DFT results

| crystal | space group | system | method | remark | work function [eV] |
|---|---|---|---|---|---|
| NiO2Pt(11-20) | R-3m, rhombohedral | slab thickness = 5.7 Å | DFT (PBEsol) | not the ground state | 5.0 |